Simulation summary

PBEsol gives Al3BP3Sb (space group P3m1) a formation energy from the elements of -0.1 eV atom⁻¹.